Simulation summary

Compound; System; Functional; Remark; Result
first intermediate in the aqueous cleavage of the Si-N bond of Si(NHSiH3)(NH2)2-NHSiH3 (a cluster model of silicon nitride) by H3PO4 with H3O⁺; "3 further explicit waters, etchant at 1 mol/L, its parts already together, associative path; at this point: adduct"; ωB97M-V/SMD//B3LYP-D4; -; "Si(central)–N(leaving) Wiberg index 0.80; q_IAO(central Si) 1.74 e; intrinsic atomic orbital (IAO) charge of the departing nitrogen -1.18 e; Wiberg bond index of the newly formed Si–O bond 0.59"
initially clean Cu(110) surface with N at a coverage of 11.2 × 10¹⁴ cm⁻²; recoil ejection of N from the surface, outermost N atom with 4 N-Cu bonds to the surface, recoil along the outward surface normal, 0.72 nm² cell, 0 K; r2SCAN; this method missed its lab check on differences between elements' cohesive energies; energy cost of removing a neutral nitrogen atom with all atomic positions fixed 5.52 eV